Calculated properties

GGA-PBEsol run on InGa3P2As2 in Pmm2, (001) in-plane biaxial strain of -0.5% finished: maximum distance from As to its first-shell neighbors = 2.585 angstrom, perpendicular strain ε⊥ along the (001) normal = 0.475 %
optB88-vdW run on Ti2SeTe3 in P21/m finished: density of states within about 0.4 eV of the Fermi energy = 0.517 states/eV per atom